Calculations on the (11-20) surface of MgSnSSe in R3m (5.9 Å film) with PBE yield a computed E_gap of 1.66 eV.
With rSCAN, we obtain for the (10-10) surface of wurtzite GaAs in P63mc (13.8 Å film) a computed E_gap of 1.22 eV. In the lab, bulk GaAs (phase not stated) shows a band gap of 1.43 eV (E0 gap).